DFT (PBEsol) run on yttrium aluminum nitride Y3AlN4 (space group Pm, No. 6) finished: directionally averaged hole effective mass (harmonic mean) = 0.675 mₑ, shear modulus (VRH average) = 40.93 GPa, Young's modulus (Voigt–Reuss–Hill average) = 111.2 GPa, VRH Poisson's ratio = 0.358, longitudinal sound velocity v_l (polycrystalline) = 6.255 km/s
DFT (PBEsol) run on Heusler MnFe2Al (space group Fm-3m), +2.4% uniaxial strain along [110] (remark: not the ground state) finished: density = 7.220 g cm⁻³, average nearest-neighbor distance ⟨d_NN⟩ = 2.416 Å, minimum first-shell coordination distance d_min of Mn = 2.415 Å, longest Mn–neighbour distance in the first coordination sphere = 2.458 Å, average strain perpendicular to the loading direction = -0.495 %